We ran DFT (PBEsol) on the band of the Si-O stretch of OH bonded to Si (the higher in wavenumber of 2 such; one mode per cell) at the reacting site before the step Zn-O-H* + Hf(NMe2)4 → Zn-O-Hf(NMe2)3* + HNMe2 (earlier: ZnMe2 binds at O-H and loses Me as CH4, then H2O replaces the grafted group's Me with OH, releasing CH4) on Q³ α-cristobalite SiO2(101) surface (4.9 SiOH nm⁻²) (1.6 nm² per periodic cell) (remark: not checked against measurements) and found that its infrared intensity (per cell, field normal to the surface) is 48 km/mol.